Relaxed structures from a DFT study of the P vacancy at the P core of the Lomer edge dislocation in InP (F-43m)

They can include metastable forms and reference structures, such as a clean host or a free molecule. Learned potentials proposed many of the starting structures, and made any amorphous part.

The defect in the dipole's cell (In280P279, charge +1), relaxed in r2SCAN:
559
Lattice="20.6708 -20.9767 -2.0937 20.6722 20.9767 2.0832 0 0 16.707" pbc="T T T"
In 20.646 -18.754 -0.004
P 22.822 -17.26 -0.006
P 18.642 -17.211 -0.005
In 21.266 -12.772 -0.005
In 25.397 -12.801 -0.006
In 17.217 -12.639 -0.003
In 13.128 -12.415 -0.001
P 23.348 -11.258 -0.006
P 27.554 -11.343 -0.007
P 19.287 -11.196 -0.004
P 11.022 -11.075 -0.002
P 15.235 -11.096 -0.003
In 8.949 -6.905 -0.002
In 13.095 -6.905 -0.003
In 17.187 -6.831 -0.003
In 21.204 -6.734 -0.005
In 25.362 -6.725 -0.005
In 29.585 -6.642 -0.006
In 33.802 -6.642 -0.007
P 11.022 -5.53 -0.002
P 6.93 -5.428 -0.002
P 15.114 -5.428 -0.003
P 19.125 -5.227 -0.004
P 23.24 -5.217 -0.005
P 27.42 -5.161 -0.004
P 35.967 -5.161 -0.005
P 31.694 -5.045 -0.005
In 9.653 -1.221 -0.002
In 12.392 -1.221 -0.002
In 1.566 -0.761 0.002
In 5.723 -0.842 0
In 16.321 -0.841 -0.003
In 20.479 -0.76 -0.003
In 24.689 -0.723 -0.002
In 38.699 -0.723 -0.005
In 28.981 -0.593 0.012
In 34.408 -0.592 0.011
P 20.225 -20.205 2.087
In 23.121 -15.785 2.08
In 19.003 -15.749 2.079
P 21.106 -14.25 2.081
P 25.276 -14.31 2.081
P 17.129 -14.07 2.086
In 23.367 -9.754 2.082
In 27.55 -9.791 2.081
In 11.022 -9.668 2.089
In 15.216 -9.689 2.088
In 19.301 -9.748 2.085
P 8.919 -8.315 2.087
P 13.125 -8.315 2.086
P 17.27 -8.256 2.087
P 21.317 -8.214 2.083
P 25.454 -8.247 2.082
P 29.623 -8.198 2.081
In 11.022 -4.122 2.087
In 7.063 -4.01 2.088
In 14.981 -4.01 2.087
In 18.897 -3.762 2.084
In 23.019 -3.73 2.083
In 27.271 -3.643 2.082
In 36.118 -3.644 2.08
In 31.694 -3.491 2.081
P 9.072 -2.573 2.086
P 12.972 -2.574 2.087
P 5.253 -2.276 2.088
P 16.791 -2.275 2.085
P 20.882 -2.217 2.084
P 25.051 -2.195 2.083
P 38.337 -2.196 2.079
P 29.371 -2.086 2.082
P 34.017 -2.086 2.08
In 8.496 2.01 2.087
In 13.549 2.01 2.086
In 4.187 2.186 2.089
In 17.858 2.186 2.084
In 22.07 2.223 2.084
In 26.226 2.264 2.083
In 37.162 2.264 2.08
In 30.208 3.062 2.087
In 33.176 3.065 2.086
P 11.022 3.211 2.086
P 6.444 3.612 2.087
P 15.601 3.611 2.085
P 19.893 3.716 2.084
P 24.074 3.766 2.083
P 27.944 4.112 2.082
P 35.442 4.112 2.081
In 8.944 8.014 2.086
In 13.101 8.013 2.085
In 17.319 8.176 2.084
In 21.451 8.205 2.083
In 25.499 8.338 2.082
In 29.588 8.562 2.082
P 11.023 9.612 2.086
P 15.162 9.634 2.085
P 19.368 9.718 2.084
P 23.429 9.781 2.082
P 27.482 9.88 2.082
In 25.53 14.146 2.082
In 21.512 14.243 2.084
In 17.355 14.251 2.086
P 23.591 15.749 2.083
P 19.476 15.759 2.085
P 15.203 -11.137 4.149
P 30.578 1.462 4.119
P 32.81 1.462 4.118
In 31.695 5.762 4.144
P 29.609 7.072 4.107
P 33.779 7.073 4.107
In 20.709 -18.761 4.174
P 22.862 -17.256 4.171
P 18.734 -17.205 4.173
In 21.263 -12.773 4.17
In 25.397 -12.8 4.169
In 17.214 -12.643 4.179
In 13.099 -12.491 4.15
P 23.346 -11.259 4.17
P 27.554 -11.343 4.169
P 19.283 -11.198 4.172
P 11.022 -11.103 4.16
In 8.95 -6.91 4.179
In 13.094 -6.909 4.177
In 17.187 -6.831 4.176
In 21.204 -6.734 4.171
In 25.362 -6.725 4.169
In 29.585 -6.642 4.169
In 33.803 -6.642 4.168
P 11.022 -5.533 4.176
P 6.932 -5.431 4.176
P 15.112 -5.431 4.175
P 19.125 -5.228 4.173
P 23.24 -5.217 4.171
P 27.42 -5.161 4.167
P 35.967 -5.161 4.165
P 31.694 -5.045 4.168
In 9.653 -1.222 4.176
In 12.392 -1.223 4.176
In 1.567 -0.762 4.176
In 5.723 -0.842 4.176
In 16.321 -0.842 4.173
In 20.478 -0.762 4.171
In 24.689 -0.723 4.167
In 38.699 -0.724 4.164
In 28.979 -0.595 4.153
In 34.409 -0.595 4.151
P 7.934 0.618 4.177
P 14.11 0.619 4.175
P 3.75 0.739 4.179
P 18.294 0.74 4.174
P 22.491 0.772 4.175
P 26.709 0.84 4.18
P 36.679 0.84 4.176
In 11.022 4.807 4.173
In 6.652 5.105 4.174
In 15.393 5.105 4.171
In 19.595 5.192 4.169
In 23.714 5.228 4.166
In 27.658 5.503 4.177
In 35.73 5.503 4.175
P 8.919 6.447 4.174
P 13.126 6.446 4.173
P 17.439 6.666 4.172
P 21.611 6.726 4.169
P 25.588 6.907 4.172
In 11.023 11.175 4.174
In 15.166 11.185 4.173
In 19.35 11.222 4.172
In 23.416 11.228 4.171
In 27.501 11.287 4.173
P 17.262 12.729 4.173
P 25.447 12.721 4.172
P 13.093 12.779 4.174
P 21.4 12.763 4.172
In 19.698 17.246 4.173
In 23.819 17.214 4.172
P 21.834 18.759 4.172
In 15.203 -9.719 6.245
In 27.27 -3.641 6.25
In 36.118 -3.642 6.248
P 29.373 -2.08 6.239
P 34.015 -2.08 6.238
P 31.694 4.449 6.243
In 29.619 8.485 6.234
P 27.514 9.839 6.235
P 20.234 -20.206 6.261
In 23.13 -15.781 6.26
In 19.015 -15.74 6.262
P 25.283 -14.307 6.259
P 21.117 -14.245 6.261
P 17.125 -14.079 6.264
In 23.366 -9.754 6.258
In 27.55 -9.791 6.257
In 11.022 -9.699 6.26
In 19.299 -9.75 6.261
P 8.925 -8.333 6.258
P 13.119 -8.333 6.257
P 17.256 -8.273 6.254
P 21.315 -8.214 6.259
P 25.453 -8.247 6.257
P 29.623 -8.197 6.257
In 11.022 -4.126 6.267
In 7.064 -4.014 6.266
In 14.98 -4.014 6.265
In 18.895 -3.765 6.263
In 23.018 -3.73 6.258
In 31.694 -3.49 6.252
P 9.073 -2.577 6.264
P 12.972 -2.577 6.265
P 5.255 -2.278 6.265
P 16.789 -2.277 6.262
P 20.88 -2.219 6.26
P 25.05 -2.194 6.255
P 38.338 -2.195 6.252
In 8.506 2.011 6.264
In 13.538 2.011 6.262
In 4.215 2.185 6.266
In 17.83 2.185 6.261
In 22.007 2.216 6.262
In 26.094 2.256 6.266
In 37.295 2.257 6.263
In 29.9 2.745 6.256
In 33.488 2.744 6.255
P 11.022 3.212 6.262
P 6.46 3.615 6.264
P 15.585 3.615 6.262
P 19.854 3.721 6.261
P 23.982 3.771 6.261
P 27.806 4.076 6.262
P 35.582 4.076 6.261
In 8.944 8.014 6.262
In 13.101 8.014 6.261
In 17.32 8.176 6.26
In 21.454 8.204 6.258
In 25.503 8.334 6.265
P 11.023 9.612 6.262
P 15.162 9.634 6.261
P 19.37 9.717 6.26
P 23.433 9.779 6.259
In 25.529 14.145 6.261
In 21.512 14.242 6.26
In 17.355 14.251 6.26
P 23.591 15.748 6.26
P 19.477 15.759 6.26
In 20.712 -18.761 8.349
P 22.865 -17.256 8.348
P 18.736 -17.207 8.349
In 21.27 -12.767 8.349
In 25.401 -12.798 8.348
P 23.352 -11.254 8.348
P 27.556 -11.339 8.347
P 19.288 -11.197 8.35
In 13.093 -6.926 8.35
In 17.176 -6.851 8.349
In 21.201 -6.735 8.347
In 25.361 -6.725 8.344
In 29.584 -6.641 8.345
In 33.804 -6.641 8.343
P 15.108 -5.44 8.35
P 19.114 -5.24 8.348
P 23.237 -5.217 8.346
P 27.419 -5.158 8.34
P 35.968 -5.159 8.338
P 31.694 -5.045 8.341
In 16.317 -0.843 8.349
In 20.471 -0.765 8.348
In 24.681 -0.731 8.347
In 38.707 -0.731 8.344
In 28.962 -0.645 8.345
In 34.427 -0.646 8.344
P 18.289 0.74 8.349
P 22.481 0.771 8.349
P 26.698 0.835 8.349
P 36.691 0.835 8.346
P 30.576 1.381 8.345
P 32.812 1.381 8.345
In 15.388 5.107 8.35
In 19.586 5.196 8.349
In 23.702 5.237 8.35
In 35.705 5.507 8.349
In 31.695 5.828 8.344
P 17.432 6.67 8.35
P 21.599 6.732 8.349
P 25.591 6.898 8.35
P 29.588 7.125 8.341
P 33.801 7.125 8.341
In 15.167 11.186 8.349
In 19.351 11.222 8.348
In 23.418 11.227 8.348
In 27.514 11.257 8.33
P 17.263 12.729 8.348
P 25.461 12.703 8.339
P 13.094 12.78 8.349
P 21.402 12.762 8.348
In 19.699 17.246 8.347
P 21.837 18.758 8.348
In 17.217 -12.642 8.35
In 13.131 -12.451 8.35
P 11.022 -11.104 8.351
P 15.23 -11.106 8.35
In 8.951 -6.926 8.351
P 11.022 -5.545 8.351
P 6.936 -5.441 8.351
In 9.653 -1.222 8.351
In 12.391 -1.222 8.351
In 1.573 -0.765 8.353
In 5.727 -0.843 8.352
P 7.936 0.62 8.352
P 14.108 0.62 8.35
P 3.755 0.74 8.354
In 11.022 4.809 8.351
In 6.657 5.107 8.352
In 27.683 5.507 8.351
P 8.921 6.449 8.352
P 13.123 6.449 8.351
In 11.023 11.176 8.35
In 23.821 17.211 8.35
P 20.235 -20.207 10.435
In 23.13 -15.781 10.436
In 19.015 -15.74 10.436
P 25.283 -14.307 10.436
P 21.117 -14.245 10.436
P 17.126 -14.079 10.436
In 23.368 -9.751 10.437
In 27.55 -9.789 10.436
In 11.022 -9.698 10.441
In 19.3 -9.749 10.438
P 8.925 -8.332 10.445
P 13.12 -8.332 10.444
P 17.257 -8.271 10.445
P 21.315 -8.213 10.437
P 25.455 -8.242 10.437
P 29.623 -8.194 10.435
In 11.022 -4.127 10.435
In 7.065 -4.016 10.436
In 14.98 -4.015 10.435
In 18.893 -3.768 10.434
In 23.014 -3.733 10.436
In 27.261 -3.656 10.435
In 36.128 -3.656 10.434
In 31.694 -3.504 10.435
P 9.073 -2.577 10.437
P 12.971 -2.578 10.437
P 5.257 -2.279 10.439
P 16.788 -2.279 10.436
P 20.876 -2.221 10.435
P 25.045 -2.2 10.436
P 38.342 -2.2 10.432
P 29.364 -2.106 10.436
P 34.024 -2.107 10.434
In 8.507 2.011 10.44
In 13.537 2.011 10.438
In 4.217 2.184 10.441
In 17.828 2.184 10.437
In 22.004 2.216 10.436
In 26.093 2.253 10.436
In 37.296 2.253 10.433
In 29.911 2.758 10.436
In 33.478 2.758 10.436
P 11.022 3.212 10.44
P 6.462 3.615 10.441
P 15.583 3.615 10.438
P 19.851 3.721 10.437
P 23.98 3.77 10.437
P 27.805 4.072 10.435
P 35.583 4.071 10.434
P 31.694 4.465 10.434
In 8.946 8.016 10.44
In 13.1 8.016 10.439
In 17.316 8.179 10.438
In 21.446 8.209 10.437
In 25.5 8.335 10.436
In 29.586 8.525 10.434
P 11.023 9.615 10.44
P 15.16 9.637 10.439
P 19.364 9.722 10.438
P 23.428 9.779 10.436
P 27.487 9.87 10.435
In 25.54 14.125 10.434
In 21.515 14.242 10.436
In 17.357 14.251 10.435
P 23.603 15.736 10.435
P 19.479 15.759 10.436
In 15.204 -9.717 10.454
In 20.71 -18.762 12.523
P 22.862 -17.257 12.524
P 18.735 -17.205 12.524
In 21.264 -12.772 12.527
In 25.397 -12.8 12.525
In 17.215 -12.643 12.521
In 13.102 -12.487 12.548
P 23.347 -11.257 12.525
P 27.554 -11.341 12.524
P 19.284 -11.197 12.526
P 11.023 -11.103 12.542
P 15.206 -11.134 12.55
In 8.95 -6.91 12.525
In 13.094 -6.909 12.524
In 17.188 -6.831 12.525
In 21.204 -6.733 12.526
In 25.362 -6.723 12.527
In 29.584 -6.64 12.526
In 33.803 -6.641 12.525
P 11.022 -5.533 12.527
P 6.932 -5.431 12.527
P 15.112 -5.431 12.526
P 19.125 -5.227 12.526
P 23.24 -5.216 12.526
P 27.421 -5.157 12.531
P 35.967 -5.157 12.53
P 31.694 -5.044 12.529
In 9.653 -1.224 12.525
In 12.391 -1.224 12.526
In 1.574 -0.767 12.529
In 5.727 -0.845 12.528
In 16.317 -0.844 12.525
In 20.471 -0.766 12.524
In 24.681 -0.731 12.525
In 38.707 -0.731 12.521
In 28.962 -0.645 12.526
In 34.427 -0.645 12.525
P 7.937 0.618 12.528
P 14.107 0.619 12.526
P 3.755 0.739 12.529
P 18.289 0.739 12.524
P 22.481 0.77 12.523
P 26.698 0.835 12.523
P 36.691 0.835 12.52
P 30.576 1.382 12.528
P 32.812 1.382 12.528
In 11.022 4.808 12.528
In 6.657 5.107 12.529
In 15.388 5.107 12.527
In 19.586 5.196 12.526
In 23.702 5.237 12.523
In 27.683 5.508 12.519
In 35.705 5.507 12.518
In 31.695 5.829 12.522
P 8.921 6.449 12.529
P 13.123 6.449 12.528
P 17.432 6.67 12.526
P 21.599 6.732 12.525
P 25.591 6.898 12.522
P 29.588 7.125 12.528
P 33.801 7.126 12.527
In 11.023 11.178 12.529
In 15.166 11.188 12.528
In 19.349 11.225 12.527
In 23.417 11.228 12.524
In 27.512 11.259 12.539
P 17.262 12.734 12.528
P 25.459 12.705 12.531
P 13.094 12.783 12.528
P 21.401 12.764 12.526
In 19.703 17.243 12.525
In 23.824 17.209 12.521
P 21.84 18.755 12.523
P 20.224 -20.204 14.611
In 23.121 -15.785 14.616
In 19.004 -15.749 14.619
P 21.106 -14.25 14.616
P 25.277 -14.31 14.613
P 17.129 -14.07 14.614
In 23.367 -9.753 14.613
In 27.55 -9.791 14.613
In 11.022 -9.668 14.614
In 15.216 -9.689 14.613
In 19.301 -9.748 14.614
P 8.919 -8.315 14.617
P 13.125 -8.315 14.615
P 17.27 -8.255 14.614
P 21.317 -8.213 14.614
P 25.454 -8.247 14.614
P 29.623 -8.197 14.613
In 11.022 -4.122 14.615
In 7.063 -4.01 14.616
In 14.981 -4.01 14.615
In 18.897 -3.761 14.615
In 23.019 -3.73 14.615
In 27.271 -3.64 14.622
In 36.117 -3.641 14.62
In 31.694 -3.489 14.617
P 9.072 -2.573 14.616
P 12.972 -2.574 14.616
P 5.254 -2.275 14.618
P 16.791 -2.275 14.615
P 20.882 -2.216 14.615
P 25.05 -2.194 14.617
P 38.337 -2.194 14.613
P 29.374 -2.078 14.632
P 34.014 -2.078 14.631
In 8.506 2.01 14.616
In 13.538 2.01 14.614
In 4.215 2.184 14.617
In 17.83 2.184 14.613
In 22.007 2.215 14.611
In 26.093 2.256 14.606
In 37.295 2.256 14.602
In 29.9 2.746 14.617
In 33.488 2.745 14.617
P 11.022 3.212 14.616
P 6.46 3.614 14.617
P 15.585 3.614 14.615
P 19.854 3.72 14.614
P 23.982 3.771 14.612
P 27.806 4.077 14.607
P 35.583 4.076 14.606
P 31.695 4.451 14.624
In 8.944 8.015 14.618
In 13.101 8.015 14.617
In 17.319 8.177 14.616
In 21.453 8.205 14.615
In 25.502 8.335 14.606
In 29.616 8.489 14.632
P 11.023 9.614 14.617
P 15.162 9.635 14.616
P 19.369 9.719 14.615
P 23.433 9.78 14.613
P 27.512 9.842 14.635
In 25.529 14.146 14.61
In 21.512 14.243 14.615
In 17.355 14.253 14.619
P 23.592 15.749 14.613
P 19.477 15.76 14.616
P 7.934 0.619 16.705
P 14.11 0.619 16.703
P 3.749 0.74 16.706
P 18.295 0.74 16.701
P 22.492 0.773 16.699
P 26.709 0.84 16.693
P 36.679 0.841 16.689
In 11.022 4.807 16.706
In 6.652 5.105 16.707
In 15.393 5.105 16.705
In 19.595 5.192 16.705
In 23.713 5.228 16.707
In 27.657 5.502 16.694
In 35.731 5.5 16.693
In 31.696 5.784 16.707
P 8.919 6.447 16.705
P 13.126 6.446 16.705
P 17.439 6.666 16.704
P 21.61 6.726 16.704
P 25.587 6.907 16.699
In 11.023 11.175 16.705
In 15.166 11.186 16.705
In 19.35 11.223 16.703
In 23.416 11.229 16.701
In 27.501 11.287 16.698
P 17.262 12.729 16.705
P 25.447 12.721 16.699
P 13.093 12.78 16.706
P 21.4 12.763 16.702
In 19.698 17.247 16.705
In 23.819 17.215 16.702
P 21.835 18.76 16.704
P 30.577 1.467 16.757
P 32.81 1.467 16.757
P 29.604 7.078 16.76
P 33.787 7.08 16.759
